{"formula": "ZrPt3SeS7", "case": "2D form", "xc": "DFT-PBEsol", "calculated band gap [eV]": 0.94}
{"formula": "SnSi5", "sg": "Imm2", "xc": "HSE06@PBE", "calculated band gap [eV]": 0.86}
{"formula": "ordered Mg0.2Zn0.8O", "sg": "I-4", "xc": "HSE06@PBE", "calculated band gap [eV]": 2.97, "experiment": "Mg0.2Zn0.8O (alloy, wurtzite, P63mc): optical gap 3.75 eV (film, 300 K, nominal composition, Mg fraction 0.1725 by EDX, Tauc plot of absorption)"}
{"formula": "ε-Lu2S3", "case": "(0001) face, 12.0 Å film", "xc": "DFT (LDA)", "calculated band gap [eV]": 2.16, "experiment": "bulk Lu2S3 (corundum, R-3c): band gap 3.18 eV"}